First-principles data

compound & case & theory & remark & quadrupole coupling C_Q of ¹⁷O [MHz] \\
\hline
InGaZnO4 in a low-density amorphous state at 5.53 g/cm³ & O atom (bonded to 1 In, 1 Ga and 1 Zn; 3.67 Å from the defect) at interstitial H (charge -1; as H on metal; nearest metals Zn at 1.7 Å, In at 1.9 Å, Zn at 2.9 Å, In at 2.9 Å and In at 3.4 Å) & LAK on r2SCAN geometries & such values missed their lab check; a learned potential made the glass; usually not the lowest form at this charge & 3.69 \\